Na2MnCl5 (space group C2/m) by r2SCAN+U -> volume per atom 25.9 Å³/atom
Mn3FeIr6 (space group I4/mmm) by r²SCAN -> volume per atom 13.7 Å³/atom
HgPaO2(PO4) (space group P4/nmm), non-spin-polarized by r²SCAN -> volume per atom 21.4 Å³/atom
Na2LiNbO4 (space group C2221) by r²SCAN -> volume per atom 14.3 Å³/atom
V3BC (space group Cmcm) by r²SCAN -> volume per atom 10.1 Å³/atom
PdPtI4 (space group P-1) by optB86b-vdW -> volume per atom 32.3 Å³/atom
MgTlBi (space group P-62m) by r2SCAN+rVV10 -> volume per atom 29.2 Å³/atom
EuSeO3 (space group P21/m) by r²SCAN -> volume per atom 14.9 Å³/atom